{"formula": "gas-phase addition reaction Ir[MeC(NMe)2](CO)2 + HCl → IrH[MeC(NMe)2]Cl(CO)2", "case": "Me-amd: N,N'-dimethylacetamidinate", "xc": "PBE0-D3(BJ)//ωB97X-D3(BJ)", "remark": "the same calculation in ωB97M-V missed its lab check on activation energies", "activation enthalpy at 298 K (from separated reactants, singlet path) [kJ/mol]": 39.0}
{"formula": "gas-phase reaction Hf(CH3O)3Cp + HOSiH2OSiH2OH → Hf(OSiH2OSiH2OH)(CH3O)2Cp + CH3OH", "case": "second reactant: a molecular model of a pair of neighbouring silanols; surface modeled: silica", "xc": "PW6B95-D3(BJ)//ωB97X-D3(BJ)", "remark": "not checked against measurements; the saddle lies below the separated products; a proton relay through the neighboring OH wasn't searched, and can be far lower", "activation enthalpy at 298 K (from separated reactants, singlet path) [kJ/mol]": -51.0}
{"formula": "gas-phase reaction PbEt4 → PbHEt3 + C2H4", "xc": "ωB97M(2)//ωB97M-V", "remark": "not checked against measurements", "activation enthalpy at 298 K (one step) [kJ/mol]": 287.0}
{"formula": "gas-phase reaction Hf(CH3)2Cp2 + HOSiH2OSiH2OH → Hf(OSiH2OSiH2OH)(CH3)Cp2 + CH4", "case": "path: proton relay through the neighboring OH; second reactant: a molecular model of a pair of neighbouring silanols; surface modeled: silica", "xc": "r2SCAN-D4//ωB97X-D3(BJ)", "remark": "not checked against measurements; the direct proton transfer may be lower", "activation enthalpy at 298 K (from separated reactants, singlet path) [kJ/mol]": -0.6}